First-principles data

crystal	space group	method	remark	result
Ru2Ag	P6_3/mmc, No. 194	hybrid DFT (HSE06)	-	formation energy from the elements 0.35 eV atom⁻¹
InB6P7	Imm2, No. 44	hybrid DFT (HSE06)	-	formation energy from the elements -0.27 eV atom⁻¹
ZnRuLa4	Cmmm, No. 65	DFT (r2SCAN)	-	calculated band gap 0.00 eV
Ru5IrNi3	P31m	DFT-LDA	-	electronic density of states near the Fermi level (within about 0.2 eV) 1.415 states/eV per atom
Hg3LiPd2Y6	I4mm, No. 107	HISS	-	electronic density of states near the Fermi level (within about 0.4 eV) 0.483 states/eV per atom
ZnHgCd2Te3S	Pmm2, No. 25	hybrid DFT (HSE06)	-	highest phonon frequency at q = 0 for the cell used in the calculation 253.9 1/cm
BaSn2Te3	P-3m1	DFT (r2SCAN)	-	directionally averaged hole effective mass (harmonic mean) 0.201 mₑ
Al3Ga2ZnMg3	P-62m, No. 189	hybrid DFT (HSE06)	without LO-TO splitting	highest optical phonon frequency at Γ 279 1/cm